DFT results

Within DFT (LDA), BaSnTe2 in No. 166 is found to have an atomic volume of 36.0 Å3/atom. Within DFT-HSE06, Al4As4HgSe in No. 160 is found to have a theoretical E_gap of 1.91 eV. Within r2SCAN+D3(BJ), Hf3Te2 in No. 139 (+0.75% biaxial strain in the (001) plane) is found to have a density of electronic states g(E) within roughly 0.2 eV on either side of the Fermi level of 0.456 states/eV per atom, an energy relative to the unstrained structure of 1.848 meV atom⁻¹ and an average in-plane normal stress (+ tensile, − compressive) of 1.672 GPa. Within DFT-r2SCAN, CCa2Cu2Ge2 in No. 12 is found to have a min. optical phonon freq. at Γ (imag. as negative) of 87.53 cm-1. Within r2SCAN+rVV10, Sr3CoO6 in C2/m is found to have a total magnetic moment per atom of 0.30 μ_B/atom. Within HSE12s, Al4NiRh in No. 139 (on the lattice of Mg4RhNi) is found to have a theoretical E_gap of 0.00 eV. Mg2Co3In in Cmmm was studied in DFT-PBEsol, where its theoretical E_gap equals 0.00 eV. Within DFT-r2SCAN, BaYF5 in P4/mmm (-1.5% biaxial strain in the (001) plane) is found to have an ε(0) of 10.9. AlAs4Bi2Ga5 in No. 156 was studied in PET-OMAD-S (machine-learned potential), where its atomic volume equals 25.5 Å3/atom. Within DFT-PBEsol, C3NNb6 in No. 146 is found to have a theoretical E_gap of 0.00 eV. Within DFT-HSE06, AlCr2Mo in No. 225 (remark: doubtful) is found to have a theoretical E_gap of 0.00 eV. O8ScV2Y in No. 82 was studied in DFT (LDA), where its CBM effective mass equals 2.01 m_e. Within DFT-PBEsol, Pd2Sn2Sr in No. 139 is found to have a min. optical phonon freq. at Γ (imag. as negative) of -29.29 cm-1. CNTa4 in No. 12 was studied in DFT-r2SCAN, where its electrical resistivity at 300 K equals 16.8 μΩ·cm. Within DFT-PBEsol, In3Pd2 in No. 164 is found to have a c-axis resistivity–mean free path product of 18.97 10⁻¹⁶ Ω m². NbPtZn in No. 187 was studied in DFT-HSE06, where its E_form equals -0.59 eV/atom. Within DFT-r2SCAN, AgCu2SbTe4 in No. 121 is found to have a bulk elastic modulus of 50 GPa. GaIn2N4Y in No. 6 was studied in DFT-r2SCAN, where its min. optical phonon freq. at Γ (imag. as negative) equals 85.44 cm-1. AgGaGeS4 in I-4 was studied in DFT-PBEsol, where its E_form equals -0.46 eV/atom. RuTi3 in No. 123 was studied in BEEF-vdW, where its atomic volume equals 15.9 Å3/atom. Al3In2P2Sb3 in No. 160 (at 2 GPa) was studied in PET-OMat-S (machine-learned potential), where its min. optical phonon freq. at Γ (imag. as negative) equals 29.76 cm-1. Within mBEEF, CdCu3Y2 in No. 99 (remark: doubtful: it includes the strain energy of another functional's geometry) is found to have an E_form of -0.22 eV/atom. Within PET-OMAD-S (machine-learned potential), NbAu in Cmme (remark: without LO-TO splitting) is found to have a maximum zone-center phonon frequency (no LO-TO splitting) of 227 cm-1. Within DFT-HSE06, Cu3Ga in Fm-3m is found to have a density of electronic states g(E) within roughly 0.2 eV on either side of the Fermi level of 0.220 states/eV per atom and an average Fermi velocity of 14.42 10⁵ m/s. Within HSE06@PBE, KN3 (potassium azide) in No. 123 (on the lattice of RbN3) is found to have a theoretical E_gap of 4.83 eV. Within DFT-r2SCAN, Cu2LaP2Sr in No. 164 is found to have a density of electronic states g(E) within roughly 0.2 eV on either side of the Fermi level of 0.321 states/eV per atom, a Drude plasma energy ħω_p averaged over directions of 2.493 eV, an intraband plasma frequency ωp (E ∥ ab) of 3.018 eV, a c-axis Drude plasma frequency of 0.663 eV, an orientation-averaged ρλ product of 28.93 10⁻¹⁶ Ω m² and a basal-plane ρλ of 19.80 10⁻¹⁶ Ω m². Cd2HgMgSe4 in No. 25 was studied in DFT-HSE06, where its theoretical E_gap equals 1.38 eV. GeTi3 in No. 221 was studied in DFT-HSE06, where its density of electronic states g(E) within roughly 0.2 eV on either side of the Fermi level equals 0.637 states/eV per atom and its average Fermi velocity equals 3.183 10⁵ m/s. SrGe2BrCl5 in Cm was studied in PET-MAD-S 1.6 (machine-learned potential) (remark: doubtful: it includes the strain energy of another functional's geometry), where its formation energy referenced to the C2/m phases of SrGe2Br6 and SrGe2Cl6 equals -12.66 meV atom⁻¹. Within TASK, Sr2AgCuS4 in C2/m (remark: doubtful) is found to have a direction-averaged hole mass mh (harmonic mean) of 0.801 m_e. Within WC, BaLaPd2Sb2 in No. 164 is found to have an atomic volume of 27.2 Å3/atom. Measurements on Cu0.75Ni0.25 (alloy, Fm-3m) find a band gap of 0 eV (metallic, no gap). Within DFT-PBEsol, Cu3Ni in No. 221 is found to have a theoretical E_gap of 0.00 eV.